Task: estimate the PET-MAD-S 1.6+D3(BJ) (machine-learned potential) result for ordered Al1.5Ga0.5PN (space group Cmc21).
Answer: longitudinal wave velocity of the polycrystalline aggregate 8.234 km/s, S-wave velocity of the polycrystalline material 4.657 km/s and Debye temperature from elastic constants 628.7 K

Task: estimate the PET-OMAD-S (machine-learned potential) result for ordered Sn0.0625Ge0.3125Si0.625 (space group P1).
Answer: longitudinal wave velocity of the polycrystalline aggregate 6.041 km/s, S-wave velocity of the polycrystalline material 3.435 km/s and Debye temperature from elastic constants 408.6 K

Task: estimate the DFT (r2SCAN) result for VFeBi (space group F-43m).
Answer: longitudinal wave velocity of the polycrystalline aggregate 4.402 km/s, S-wave velocity of the polycrystalline material 1.830 km/s and Debye temperature from elastic constants 239.5 K

Q: What does PET-OMAD-S (machine-learned potential) give for NbAl12 (space group Im-3)?
A: The longitudinal wave velocity of the polycrystalline aggregate is 6.611 km/s, the S-wave velocity of the polycrystalline material is 3.317 km/s and the Debye temperature from elastic constants is 431.7 K.

Task: estimate the PET-MAD-S 1.6 (machine-learned potential) result for AlIn5P2As3Sb (space group Cm).
Answer: longitudinal wave velocity of the polycrystalline aggregate 4.312 km/s, S-wave velocity of the polycrystalline material 2.342 km/s and Debye temperature from elastic constants 258.0 K

Q: What does PET-OMat-S (machine-learned potential) give for Al4In2P3As3 (space group Cm)?
A: The longitudinal wave velocity of the polycrystalline aggregate is 5.521 km/s, the S-wave velocity of the polycrystalline material is 3.115 km/s and the Debye temperature from elastic constants is 358.0 K.

Q: What does PET-MAD-S 1.6 (machine-learned potential) give for ordered Al0.4In0.4Ga0.2As0.4Sb0.6 (space group Pm)?
A: The longitudinal wave velocity of the polycrystalline aggregate is 4.207 km/s, the S-wave velocity of the polycrystalline material is 2.329 km/s and the Debye temperature from elastic constants is 252.2 K.

Task: estimate the revPBE+D3(BJ) result for ordered InSb0.25P0.75 (space group P-43m).
Answer: longitudinal wave velocity of the polycrystalline aggregate 4.316 km/s, S-wave velocity of the polycrystalline material 2.279 km/s and Debye temperature from elastic constants 250.5 K

Task: estimate the PET-OMAD-S (machine-learned potential) result for InGaAl4P4As2 (space group C2).
Answer: longitudinal wave velocity of the polycrystalline aggregate 5.910 km/s, S-wave velocity of the polycrystalline material 3.253 km/s and Debye temperature from elastic constants 385.6 K

Experiment gives ZnS (F-43m) a longitudinal speed of sound of 5.38 km/s (sphalerite), a transverse speed of sound of 2.56 km/s (sphalerite) and a Debye temperature of 340 K (β (cubic), single crystal).
Q: What does r²SCAN+D3(BJ) give for zinc-blende ZnS (space group F-43m)?
A: The longitudinal wave velocity of the polycrystalline aggregate is 5.588 km/s, the S-wave velocity of the polycrystalline material is 2.948 km/s and the Debye temperature from elastic constants is 366.8 K.

When Cu (Fm-3m) is measured, the longitudinal speed of sound is 5 km/s (298 K), the transverse speed of sound is 2.27 km/s (298 K) and the Debye temperature is 315 K (3-layer polytype, calorimetric, Debye curve fitted where Cm = half of 3R).
Task: estimate the PET-MAD-S 1.6 (machine-learned potential) result for fcc copper.
Answer: longitudinal wave velocity of the polycrystalline aggregate 4.554 km/s, S-wave velocity of the polycrystalline material 2.192 km/s and Debye temperature from elastic constants 325.5 K

Q: What does DFT (PBE) give for spinel cadmium thioaluminate (space group Fd-3m)?
A: The longitudinal wave velocity of the polycrystalline aggregate is 5.959 km/s, the S-wave velocity of the polycrystalline material is 3.103 km/s and the Debye temperature from elastic constants is 381.5 K.

Experiment gives HgSe (F-43m) a Debye temperature of 153 K (sphalerite, 0 K).
Task: estimate the r²SCAN+D3(BJ) result for zinc-blende mercury selenide.
Answer: longitudinal wave velocity of the polycrystalline aggregate 2.945 km/s, S-wave velocity of the polycrystalline material 1.251 km/s and Debye temperature from elastic constants 136.5 K

Experimentally, CdO (Fm-3m) has a Debye temperature of 415 K (cubic).
Task: estimate the DFT (PBE) result for cadmium oxide (CdO) (space group Fm-3m).
Answer: longitudinal wave velocity of the polycrystalline aggregate 4.859 km/s, S-wave velocity of the polycrystalline material 2.376 km/s and Debye temperature from elastic constants 333.3 K

Q: What does DFT (PBE) give for Si4Ge3C (space group P-43m)?
A: The longitudinal wave velocity of the polycrystalline aggregate is 6.804 km/s, the S-wave velocity of the polycrystalline material is 4.078 km/s and the Debye temperature from elastic constants is 507.0 K.

Q: What does GFN1-xTB (tight binding) give for ordered Al0.75Ga0.25Sb0.25As0.75 (space group R3m)?
A: The longitudinal wave velocity of the polycrystalline aggregate is 4.457 km/s, the S-wave velocity of the polycrystalline material is 2.358 km/s and the Debye temperature from elastic constants is 275.2 K.